DFT results

compound, system, method, remark, nuclear quadrupole coupling constant C_Q of ¹⁷O [MHz]
a-InGaZnO4 (cooling rate 3 K/ps), "O atom (bonded to 1 Ga and 2 Zn at 1.86 to 1.98 Å), defect-free, melt-quenched sample 7", LAK on r2SCAN geometries, such values missed their lab check; a learned potential made the glass, 4.17